DFT results

According to r2SCAN on r2SCAN+rVV10 geometries, a surface Ru atom (bonded to 9 Ru, and to Si of the adsorbate; level with the adsorbate-free surface's top heavy atom; one of 3 alike) beside reacted SiBr4 (split into BrSi (on Ru) and 3 × Br (on Ru)) on pristine Ru(0001) (0.99 nm⁻² coverage) (remark: other products may be lower) has a ground-state QTAIM charge of Ru of -0.21 e, a Bader charge on Ru in the core-hole state, including the charge of the hole of -0.49 e and a difference between the highest and lowest initial-state Ru 3d5/2 shifts of like atoms of 0.13 eV.
At the r2SCAN on r2SCAN+rVV10 geometries level, a surface Ru atom (bonded to H, 6 Al and 4 Ru; 0.1 Å above the adsorbate-free surface's top heavy atom) beside reacted AlHMe2 (split into C2H6Al (on Ru) and H (on Ru)) on clean RuAl(110) (1.00 nm⁻² coverage) (remark: other products may be lower) shows a ground-state QTAIM charge of Ru of -1.60 e and a Bader charge on Ru in the core-hole state, including the charge of the hole of -1.47 e.
At the r²SCAN level, a ruthenium interstitial in TiAlN2 (#141) (ordered alloy) shows a Bader charge on Ru of -0.78 e, a Ru magnetic moment of 0.0 Bohr magnetons, a relaxation volume of 26.3 Å^3, a d_min(Ru-N) of 1.94 Å, a d_min(Ru-Al) of 2.13 Å and a d_min(Ru-Ti) of 2.31 Å.
At the r²SCAN level, an extra Ru atom in amorphous Si4O5N2 (charge +2, mean over cells' lowest sites) (remark: a learned potential made the glass) shows a Bader charge on the Ru atom of 0.98 e and a net spin magnetization of 3 Bohr magnetons.